{"formula": "rhombohedral Y2SbS", "sg": "R-3m", "xc": "r²SCAN+rVV10", "principal EFG component Vzz at the S site [×10²¹ V/m²]": -1.93, "asymmetry parameter of the electric field gradient at S": 0.00, "size of the S NMR quadrupolar coupling CQ [MHz]": 3.24, "highest NQR transition frequency for S [MHz]": 1.62}